Computed values

When a Ga atom (bonded to 5 O; 3.88 Å from the defect) at an O vacancy holding one H (charge -1; as H on metal; the missing O was bonded to 1 In, 1 Ga and 1 Zn; nearest metals Zn at 1.6 Å, Ga at 2.1 Å, In at 2.7 Å, In at 3.6 Å and In at 3.7 Å) in amorphous InGaZnO4 with a low mass density of 5.24 g cm⁻³ is calculated with r2SCAN meta-GGA (remark: not checked against measurements; a learned potential made the glass; metals trap two of the electrons, and in HSE06 such forms are almost never as stable as charge +1; includes a lasting rearrangement of the glass; without the cell's charged background, about 0.2 eV higher per unit of positive charge; with the core hole its sign may differ), the initial-state Ga 1s binding-energy shift (relative to its element's mean in the defect-free film) is 0.03 eV and the initial-state Ga 1s binding-energy shift (relative to the same atom without the defect) is 0.06 eV.